dissociative step AlH → Al + H with all species adsorbed on Al/Rh-terminated RhAl(110) by rev-vdW-DF2 → Al-H separation at the saddle point for the dissociating bond 2.19 Å, TS imaginary mode frequency with a frozen slab (absolute value) 240 cm⁻¹, Bader charge on the adsorbate in the transition state (net) 0.81 e, zero-point energy contribution to the forward activation barrier -0.05 eV
dissociation of aqueous [VO(H₂O)₅]²⁺ into [VO(OH)(H₂O)₄]⁺ and H⁺ by ωB97M-V/SMD//B3LYP-D4 with no outer waters and a literature proton hydration energy (remark: this method missed its lab check; the method's mean absolute error on like measurements is 4.1 log units) → acid dissociation constant (pKa) at 25 °C -1.2, standard Gibbs free energy of reaction at 25 °C -6.8 kJ/mol
a-Al₂O₃ on a-SiO₂, Al atom (bonded to 1 F at 1.74 Å, 3 O at 1.76 to 2.09 Å and 1 Si at 2.40 Å; bonded to the added F; 2.2 Å into the amorphous Al2O3 from the interface) at an O vacancy with added F (charge -1; 1.1 Å into the amorphous Al2O3 from the interface) in a stack by PBEsol ΔSCF on HSE06 geometries (remark: atoms' shifts narrowly missed their lab check; one small model of the interface; atoms move off their sites; the frozen core made Al's shifts 12% off in test molecules) → change in the same atom's Al 2p binding energy on introducing the defect -0.61 eV, Al 2p core-level shift in the initial-state approximation, with respect to the same atom in the absence of the defect -0.25 eV, ΔEB^final(Al 2p), screening term only, vs. the same atom without the defect -0.36 eV
dissociative electron attachment to gas-phase MoO₂Cl(OH) yielding Cl⁻ and MoO₂(OH) by PBE0-D3(BJ)//ωB97X-D3(BJ) (remark: not checked against measurements) → thermodynamic threshold energy at 0 K 0.75 eV
substitutional F at a site 2.3 Å below the Pd(111) surface by BEEF-vdW on rescaled rev-vdW-DF2 geometries (remark: the same calculation in rev-vdW-DF2 missed its lab check on pure metals) → E_sub (F from HF(g) − ½H₂(g), Pd to Pd(s)) 2.53 eV, segregation energy relative to the equivalent site 4.5 Å below the surface (negative if this site is favored) 0.03 eV
pristine Co(0001), reaction [C4H9S]* + MoO2Cl2 → Cl* + [C4H9S]MoO2Cl* at a full inhibitor layer of butanethiol (bound by BuSH → C4H9S* + ½ H2; 6.1 per nm²), less one molecule per cell,, 1.47 nm² cell, gas at 10 Pa by transition-state theory on rev-vdW-DF2//r²SCAN+rVV10 (remark: not checked against measurements; a higher saddle may lie on the way; no saddle was found; the product can fall back, so it assumes a further step that takes 1 s; the products lie above the transition state; with estimated vibrations) → log10 of the net rate per site in s⁻¹ at 250 °C, ignoring competing reactions -3.8, log10 of the net rate per site in s⁻¹ at 400 °C, ignoring competing reactions -4.1, log10 of the net rate per site in s⁻¹ at 550 °C, ignoring competing reactions -5.7
NH3 adsorbed on bare tetragonal SrTiO3(001), SrO-ended, coverage 0.83 per nm², intact by RPBE-D3//r²SCAN+rVV10 (remark: the real surface's reconstruction is left out) → energy of adsorption, negative when adsorption is favorable -0.63 eV
isolated neutral Ti–Kr diatomic system, lowest electronic state found, classical scattering by the repulsive part of the potential, by centre-of-mass energy by scalar-relativistic PBE0 (remark: not checked against measurements) → transport cross section at 100 eV 4.21 Å², transport cross section at 300 eV 2.49 Å², transport cross section at 1000 eV 1.24 Å², transport cross section at 3000 eV 0.605 Å²
orthorhombic Ni2 Si1 [Pnma, orthorhombic], Ti_Ni center, the 4c Ni site whose nearest neighbor is Si at 2.32 Å by PBEsol (remark: not checked against measurements) → relative formation energy of Ti (most stable site = 0) under extreme Ni-rich conditions, at which a native defect forms at no energy cost 1.40 eV, relative formation energy of Ti (most stable site = 0) under extreme Si-rich conditions, at which a native defect forms at no energy cost 0.00 eV, formation energy relative to the most stable Ti site, at the midpoint of the chemical potential range 0.00 eV
Mg at the Σ11 (113)[1-10] symmetric tilt grain boundary in fcc Ir, 1.17 solute atoms per nm² by PBEsol (remark: the same calculation in r2SCAN missed its lab check) → segregation energy at the most favorable segregation site, referenced to the lowest-energy bulk Ir site (negative means segregation is favorable) -0.25 eV
zinc blende AlN with Ge on 18.8% of the cation sites and compensating vacancies on 6.25% of the cation sites, stress-free, one quasi-random Al36Ge9N48 cell by r²SCAN+rVV10 (remark: not checked against measurements) → a lattice parameter 4.380 Å
SiH₂F(ads) on PtSi(011) (b < a < c setting) with outermost Si layer by rev-vdW-DF2 → net atoms-in-molecules (AIM) charge of the adsorbate 0.09 e, work-function difference between the surface with and without the adsorbate, one adsorbate per 1.58 nm² 0.06 eV, maximum harmonic vibrational wavenumber of the adsorbate 2169 cm⁻¹
Al vacancy on Al-terminated fluorite PtAl2(111), ideal cut, lowest-energy termination by RPBE (remark: not checked against measurements) → E_f,eff (300 °C, stoichiometric bulk reference) 0.85 eV
N on O's site near the interface of amorphous Al2O3 on amorphous InGaZnO4, 2.7 Å into the amorphous InGaZnO4 from interface 2 by HSE06 (remark: one site in one model; one charge is only metastable; the glass itself may hold the carrier; includes a wider rearrangement of the stack; this method missed its lab check) → (+1/0) charge transition level above the a-InGaZnO₄ VBM 2.71 eV
gas-phase reaction MnCp(CO)2(NMe3) → MnCp(CO)2 + NMe3 by PBE0-D3(BJ) → reactant Mn-N distance to the leaving group 2.137 Å, total bond order to the leaving ligand (Wiberg-Mayer analysis) 0.33, reciprocal of the compliance constant of the bond that breaks 114 N/m, QTAIM charge of the leaving ligand in the reactant 0.12 e, De (frozen fragment geometries) 164 kJ/mol
amorphous InGaZnO₄, O atom (bonded to 1 In, 1 Ga and 1 Zn; 2.83 Å from the defect) at interstitial H (charge -1; as H on metal; nearest metals Ga at 1.6 Å, Ga at 2.1 Å, Zn at 3.3 Å, In at 3.3 Å and Ga at 3.3 Å) by r2SCAN (remark: such values missed their lab check; a learned potential made the glass; usually not the lowest form at this charge) → ¹⁷O C_Q 3.52 MHz, quadrupole asymmetry parameter η 0.68
Al interstitial in a-MoN, relaxed from the largest voids, mean over sites by PBEsol on r²SCAN geometries (remark: not checked against measurements; a learned potential made the glass) → E_sol (ref. bulk Al) -1.31 eV
Si(111) with a full monolayer of CH₃ groups in on-top sites, band of the symmetric C-H stretch of CH3 bonded to Si (9 modes per cell), 1.2 nm² cell by r²SCAN+rVV10 (remark: not checked against measurements; this method's intensities are noisy on Si and Ge, and weak ones by twofold or more) → out-of-plane IR intensity per cell 42 km/mol
CHCCH adsorbed on CoSi₂(110) exposing both Co and Si atoms by RPBE//rev-vdW-DF2 (remark: the same calculation in rev-vdW-DF2 missed its lab check) → formation energy (reference species: CH₄(g), H₂(g)) 4.88 eV
hexagonal Mo1 P1 [P-6m2, hexagonal], free-standing 0.65 nm thick (11-20) film, 4 atomic layers by r2SCAN → separation of atomic planes 1 and 2 from the top after relaxation 1.543 Å, separation of atomic planes 2 and 3 from the top after relaxation 1.607 Å, separation of atomic planes 3 and 4 from the top after relaxation 1.543 Å
Pb adatom on free-standing graphene with a divacancy having 4 edge C atoms substituted by N by HSE06+rVV10 on r²SCAN+rVV10 geometries (remark: the same calculation in r2SCAN+rVV10 missed its lab check) → Eb at the lowest-energy site, relative to the free atom (positive = bound) 4.65 eV, transition-state energy for penetration relative to the free atom 0.37 eV, energy at the global minimum site vs. adatom on the pristine sheet -4.19 eV, energy change from an adatom on the pristine sheet to the transition state for crossing the sheet 0.83 eV
rhombohedral Ga2 O3 [R-3c, rhombohedral], slip by 1/3[2-1-10] on (01-12), between atomic planes 1.43 Å apart by LDA on r²SCAN geometries (remark: not checked against measurements; a relaxation didn't converge; the crystal came apart on this path, so it's no barrier to slip) → unstable stacking fault energy γ_usf with relaxation only normal to the slip plane 3821 mJ/m²
perovskite SrTiO3 with 1 Ti for Sr and 1 Sr vacancy in 4 formula units, lowest arrangement found, stress-free, space group P1, pseudocubic axes a ≤ b ≤ c by LDA (remark: not checked against measurements) → unit cell parameter a 3.717 Å, b lattice parameter 3.899 Å, unit-cell dimension c 3.958 Å, V_cell/Z 57.18 Å^3, mean interoctahedral B–X–B bond angle 158.1 °, maximum deviation of the cell angles from 90° 3.5 °
transition state for gas-phase ligand exchange between SiCl₄ and BH₃ to give SiHCl₃ and BH₂Cl, singlet path by ωB97X-D3(BJ) → imag. freq. (abs. value) 119 cm⁻¹, d(Si–B) of the additional bond between the reactants 2.32 Å, Mayer bond order of the additional Si–B bond between the two reactants 0.24, sum of Hirshfeld charges on the atoms of the first reactant 0.11 e
reaction chain-C6* → 2 CCC* on Al-terminated θ-CuAl2(001), chain-C6: a chain of bare carbon atoms by harmonic transition-state theory on r²SCAN+rVV10//rev-vdW-DF2 (remark: the same calculation in rev-vdW-DF2 missed its lab check on barriers; the surface itself rearranges; a much lower path may exist) → log10 of the site-normalized backward rate constant in s⁻¹ at unit coverages, 300 °C 2.5
gaseous BCl2(NH2) by PBE0-D3(BJ) → dipole moment 2.74 D, energy of the highest occupied molecular orbital -8.61 eV, calculated HOMO-LUMO energy gap 8.22 eV, zero-point vibrational energy 89.5 kJ/mol, standard molar entropy at 298 K 294 J/(mol K), ω of the strongest IR band (harmonic) 1090 cm⁻¹
isolated neutral Be–V diatomic system, lowest electronic state found, spin-unrestricted by scalar-relativistic r²SCAN → expectation value of the S² operator with the atoms 0.7 Å apart 0.76, expectation value of the S² operator with the atoms 0.8 Å apart 0.76, expectation value of the S² operator with the atoms 0.9 Å apart 0.76, expectation value of the S² operator with the atoms 1 Å apart 0.78, expectation value of the S² operator with the atoms 1.1 Å apart 0.80, expectation value of the S² operator with the atoms 1.2 Å apart 0.83
cubic C [Fd-3m, cubic], recoiling C atom, bonded to 4 C, 184-atom cell at 0 K, kicked along [-1 -0.52 -0.09], 43° from pointing at a bonded neighbour, on a line that passes 0.8 Å from the C atom 2.4 Å ahead by r²SCAN molecular dynamics (remark: not checked against measurements; from the kinematics of one head-on collision with a free atom) → E_min of H ions to transfer Ed (any surviving defect) 131 eV, E_min of He ions to transfer Ed (any surviving defect) 49.9 eV, E_min of B ions to transfer Ed (any surviving defect) 37.5 eV, E_min of F ions to transfer Ed (any surviving defect) 39.4 eV, E_min of Ar ions to transfer Ed (any surviving defect) 52.6 eV, E_min of As ions to transfer Ed (any surviving defect) 78.5 eV
β-Si₃N₄ [P6₃/m, hexagonal], Hf_Si center, net spin 1 μB at charge -1 and 0 μB at charge -2 by r²SCAN + one-dimensional multiphonon theory with HSE06 coupling (remark: such values missed their lab check badly, and real capture can be far faster) → electron capture cross-section σn at 300 K via direct multiphonon emission, defect charge q = -1 before capture 2.9e-18 cm²
gaseous FeOF, name: fluorooxoiron by ωB97X-D3(BJ) (remark: a ground state's spin is unsure) → Hirshfeld charge on Fe 0.74 e, Hirshfeld charge on O -0.39 e, Hirshfeld charge on F -0.35 e, Hirshfeld atomic spin population of iron 4.10, Hirshfeld atomic spin population of oxygen 0.81, Hirshfeld atomic spin population of fluorine 0.10
gas-phase reaction Si(NMe2)3(OtBu) → Si(NMe2)3(OH) + Me2C=CH2 by transition-state theory on ωB97M-V//PBE0-D3(BJ) (remark: not checked against measurements) → log10 of the first-order rate coefficient at the high-pressure limit, in s⁻¹, at 200 °C -12.5, log10 of the first-order rate coefficient at the high-pressure limit, in s⁻¹, at 300 °C -7.9, log10 of the first-order rate coefficient at the high-pressure limit, in s⁻¹, at 400 °C -4.6
cubic C1 Si1 [F-43m, cubic], perfect screw dislocation, Burgers vector 1/2⟨110⟩, line along ⟨110⟩, lowest core structure found, dipole array with cores 15 Å apart by r2SCAN (remark: the same calculation in HSE06 missed its lab check) → highest occupied level relative to the bulk VBM (bulk band gap 1.72 eV) 0.40 eV, energy of the lowest empty state with respect to the top of the bulk valence band, at a bulk energy gap of 1.72 eV 1.80 eV